hybrid DFT (HSE06) gives a (100) film of Pt4Ni4Ga (about 8 Å thick (on the ordered crystal's own axes)) (remark: doubtful) a total magnetic moment per atom of 0.55 μB/atom.

r²SCAN+rVV10 gives Mn4Fe2Pd2Co3Ni (space group I4mm) a total magnetic moment per atom of 2.36 μB/atom.

DFT (PBEsol) predicts that an Ir$_3$VTi$_4$(100) slab (space group #139) (4.3 Å film) has a total magnetic moment per atom of 0.29 μB/atom.

DFT (PBEsol) gives NiMnGe (space group #62) a total magnetic moment per atom of 0.96 μB/atom.

hybrid DFT (HSE06) predicts that a (11-20) film of CoCu2Al (about 8 Å thick, with In for the outermost Al) has a total magnetic moment per atom of 0.46 μB/atom.

DFT (r2SCAN) predicts that Mn3Fe2Co (space group Cmm2) (remark: doubtful: it relaxed to a cell whose proportions differ from the given one's by over 8%) has a total magnetic moment per atom of 3.05 μB/atom.

DFT (r2SCAN) gives the (010) surface of Cr2Ag2SbS6 (space group C2/m) (16.1 Å film) a total magnetic moment per atom of 0.45 μB/atom.

DFT (r2SCAN) predicts that a (100) thin film of NiCo$_2$Ta (about 9 Å thick, with Cu for the outermost Co) has a total magnetic moment per atom of 0.29 μB/atom.